Computed values

PBE+D3(BJ) predicts that a 2D slab of BiSbTe3 (No. 11) (thickness 1 layer) has an ionization potential (IP) of 5.10 eV.
r2SCAN+rVV10 gives a sheet of beta-GaS (P63/mmc) (3 layers) an EA of 3.95 eV.
HSE06@PBE predicts that SnGeSiN4 (No. 6) has a calculated widest band gap in the vicinity of the Fermi level of 3.018 eV and a calculated occupied-unoccupied gap of 3.018 eV.
PBE gives the (100) surface plane of AlGa2P3 (No. 36) (11.6 Å slab) an EA of 3.84 eV.
PBEsol gives the (11-20) surface of Cd2PI (R3m) (4.3 Å film) a calculated energy band gap of 2.24 eV.
PW91 predicts that SrZn5 (No. 191) (remark: doubtful: it includes the strain energy of another functional's geometry) has a formation energy per atom of -0.20 eV per atom.
SevenNet-l3i5 (machine-learned potential) gives Li3AgMg2C4O12 (P1) a formation energy per atom of -1.79 eV per atom.
PBEsol+D3(BJ) gives a 2D slab of BiSb3Te3Se3 (remark: doubtful: it includes the strain energy of another functional's geometry) a mixing enthalpy ΔH_mix with respect to BiSb3Te6 and BiSb3Se6 in the same 2D structure of -1.689 meV/atom.